First-principles data

* diamond cubic silicon, B_i, charge -1, C1 but nearly Cs symmetry, local vibrational mode: the 2nd highest of 3, mainly a stretch of Si-B: RPBE at r²SCAN's lattice harmonic wavenumber (64-site cell, one k-point) 594 cm-1
* quartz (silica) in P3_221, No. 154, Vac_Si–F_O pair, charge +1, C1 symmetry, local vibrational mode: the highest of 2 found about its light atoms, an asymmetric O-O-Si stretch, in a phonon gap: PBEsol at r²SCAN's lattice (remark: its lab check passed, but had no case like this; further local modes may be missing) harmonic wavenumber (72-site cell, one k-point) 900 cm-1